At the transition-state theory on r2SCAN+rVV10 (no better than guessing on published processes) level, the initial uptake of MoO2Br2 with no inhibitor on adsorbate-free Mo(110) paired with AlN(0001) bearing one NH<sub>2</sub> or NH<sub>3</sub> on each surface Al atom in a 3:1 ratio (precursor pressure at the surface 10 Pa) (remark: this method missed its lab check on sticking probabilities; first steps on ideal surfaces, not a film's selectivity; this approach missed its lab check on selectivity; uptake on Mo(110) may be too high) shows a decadic logarithm of the uptake rate ratio r(Mo(110))/r(AlN) at 250 °C of 3.7, a decadic logarithm of the uptake rate ratio r(Mo(110))/r(AlN) at 400 °C of 3.7 and a decadic logarithm of the uptake rate ratio r(Mo(110))/r(AlN) at 550 °C of 3.8.